Computed values

crystal & symmetry & case & method & remark & result \\
\hline
ScSi3N5 & P21/m & - & r²SCAN & - & average volume per atom 11.4 Å^3/atom \\
LaRhH3 & Pm-3m & - & r²SCAN & - & reaction energy for H₂ evolution 0.92 eV per molecule; mass loss as H₂ in the first decomposition step 0.72 % \\
Cs₂ScInF₆ & No. 225 & - & HSE06 & - & theoretical E_gap 5.03 eV \\
SrCuSb₂O₅ & No. 147 & - & r²SCAN & - & calculated density 5.67 g/cm^3; decomposition energy ΔEd (compound minus competing phases) 75 meV/atom; cohesive energy of the solid 4.53 eV/atom; density of states at the Fermi level 0.03 per eV per atom \\
LiCuAsO₄ & No. 84 & - & r²SCAN+U & - & net magnetization 0.14 μB per atom \\
TiMnRu2Si2 & P-3m1 & - & PBEsol & - & ΔEf -0.73 eV/atom \\
Ca3Zr4As3 & P4/nbm & - & r²SCAN & - & average volume per atom 24.4 Å^3/atom \\
Na₄MgWO₆ & No. 5 & (010) face & r²SCAN+rVV10 & may be polar & surface formation energy 1.19 J m-2 \\
FeCoNi₂Ge₂ & No. 164 & - & r²SCAN & - & highest magnetic moment on any atom 2.90 μB; μ_0M_s 0.00 T; modulus of the electron spin polarization P(EF) 0.00 %; E(lowest non-FM order) − E(FM) -27 meV per magnetic atom \\
Mn₃Ru & No. 123 & - & r²SCAN & - & average volume per atom 13.9 Å^3/atom \\
Cs₃FeI₅ & No. 140 & - & r²SCAN+U+rVV10 & - & average volume per atom 45.9 Å^3/atom \\
RuSnSi₂As₅ & No. 2 & - & r²SCAN+rVV10 & - & calculated density 5.58 g/cm^3; decomposition energy ΔEd (compound minus competing phases) 143 meV/atom; cohesive energy of the solid 3.99 eV/atom; density of states at the Fermi level 0.13 per eV per atom \\
Ti₂P & No. 62 & - & r²SCAN & - & ΔEf -1.17 eV/atom \\
V₃CP & No. 62 & - & r²SCAN & - & rigidity modulus 112.8 GPa; E-modulus 292 GPa \\
GaGe₂Bi & No. 160 & - & r²SCAN & - & average volume per atom 27.4 Å^3/atom \\
V₃Mn₃RuGa & No. 166 & - & r²SCAN & - & theoretical E_gap 0.00 eV \\
AlHfVO₆ & No. 8 & - & r²SCAN & - & net magnetization 0.00 μB per atom \\
Tl₂W₂O₇ & No. 14 & - & HSE06 & - & theoretical minimum direct band gap 3.17 eV; theoretical band gap in the presence of spin-orbit coupling 2.90 eV \\
MgHgGe & No. 62 & (110) face & r²SCAN+rVV10 & perhaps lowered by a distortion & surface formation energy 0.54 J m-2 \\
VSiO₃ & No. 63 & - & r²SCAN+U & - & rigidity modulus 79 GPa; E-modulus 209 GPa \\
GdBi₃O₆ & No. 121 & - & r²SCAN+rVV10 & - & average volume per atom 16.9 Å^3/atom \\
Ti₃MnFe₂N & No. 227 & (111) face & r²SCAN & - & surface formation energy 2.14 J m-2 \\
Ta₂BeC & No. 194 & - & r²SCAN & - & net magnetization 0.00 μB per atom \\
Cu₃BeO₄ & No. 131 & - & PBE0 & - & ΔEf -1.23 eV/atom \\
MgTi₃O₄ & No. 148 & - & r²SCAN+U & - & average volume per atom 10.9 Å^3/atom \\
NaMg₅Ni₂O₈ & No. 166 & - & r²SCAN+U & - & calculated density 4.28 g/cm^3; decomposition energy ΔEd (compound minus competing phases) 30 meV/atom; density of states at the Fermi level 0.23 per eV per atom \\
KTl8SbTe6 & I4/m & - & HSE06 & - & theoretical minimum direct band gap 1.11 eV \\
NiInGe & No. 57 & - & r²SCAN & - & net magnetization 0.00 μB per atom \\
Co₃NiAlSi₃ & No. 1 & (211̄) face, NSP calculation & r²SCAN & - & surface formation energy 2.14 J m-2 \\
ScVGe & I4/mmm & - & r²SCAN & - & calculated density 5.26 g/cm^3; decomposition energy ΔEd (compound minus competing phases) -20 meV/atom; cohesive energy of the solid 4.90 eV/atom; density of states at the Fermi level 0.46 per eV per atom \\
SrB₂O₃F₂ & No. 157 & NSP calculation & r²SCAN+rVV10 & - & calculated density 4.19 g/cm^3; cohesive energy of the solid 6.35 eV/atom \\
Sc₄MnRuIn₂ & No. 123 & (101) face & r²SCAN & - & workfunction 3.80 eV \\